crystal & symmetry & experiment & theory & result \\
\hline
Td-tungsten ditelluride & - & density = 9.43 g/cm³ & r²SCAN+rVV10 & ρ 9.23 g/cm^3; energy relative to competing phases -72 meV/atom; cohesive energy of the solid 4.58 eV/atom; electronic DOS g(E_F) 0.13 per eV per atom \\
Sc₂TiCo₂ & I4/mmm & - & PBEsol & ρ 5.36 g/cm^3; electronic DOS g(E_F) 1.05 per eV per atom \\
RbBaSb & P6₃/mmc & - & r²SCAN+rVV10 & ρ 4.82 g/cm^3; energy relative to competing phases -67 meV/atom; cohesive energy of the solid 2.97 eV/atom \\
Li₈Fe₃N₆ & P4̄m2 & - & r2SCAN & ρ 3.30 g/cm^3; energy relative to competing phases 126 meV/atom; cohesive energy of the solid 3.67 eV/atom; electronic DOS g(E_F) 0.12 per eV per atom \\
YAlCl₆ & P312 & - & r²SCAN+rVV10 & ρ 2.60 g/cm^3; energy relative to competing phases 36 meV/atom; cohesive energy of the solid 4.24 eV/atom \\
RbNi2S2 & I4/mmm & - & r2SCAN & ρ 4.64 g/cm^3; energy relative to competing phases 55 meV/atom; cohesive energy of the solid 3.93 eV/atom; electronic DOS g(E_F) 0.55 per eV per atom \\
NaNbN₂ & R3̄m & - & r2SCAN & ρ 5.03 g/cm^3; energy relative to competing phases -138 meV/atom; cohesive energy of the solid 5.26 eV/atom \\
NaPa(AsO₄)₂ & C2/m & - & r2SCAN & ρ 4.72 g/cm^3; energy relative to competing phases 50 meV/atom; cohesive energy of the solid 5.15 eV/atom \\
Ru₂Rh₄Pt₃B & C2/m & - & r2SCAN & ρ 14.79 g/cm^3; cohesive energy of the solid 5.79 eV/atom; electronic DOS g(E_F) 1.36 per eV per atom \\
MnFeSiN₃ & Cc & - & r2SCAN & ρ 4.68 g/cm^3; cohesive energy of the solid 5.21 eV/atom \\
CaP2O4F4 & C2/c & - & r²SCAN+rVV10 & ρ 2.87 g/cm^3; energy relative to competing phases -2 meV/atom; cohesive energy of the solid 5.14 eV/atom \\
PtUO4 & P21/c & - & r2SCAN & ρ 9.89 g/cm^3; energy relative to competing phases 62 meV/atom; cohesive energy of the solid 6.01 eV/atom \\
K2NpF6 & P-62m & - & r2SCAN & ρ 5.22 g/cm^3; energy relative to competing phases 9 meV/atom; cohesive energy of the solid 4.91 eV/atom \\
YOsIrB₂ & Fdd2 & - & PBE & ρ 11.10 g/cm^3; energy relative to competing phases -27 meV/atom; cohesive energy of the solid 7.12 eV/atom; electronic DOS g(E_F) 0.24 per eV per atom \\
NiInSn₂ & P4/nmm & - & r2SCAN & ρ 7.80 g/cm^3; cohesive energy of the solid 3.50 eV/atom; electronic DOS g(E_F) 0.36 per eV per atom \\
Pb2Cu2OF6 & P1 & - & r2SCAN & ρ 6.93 g/cm^3; cohesive energy of the solid 3.84 eV/atom \\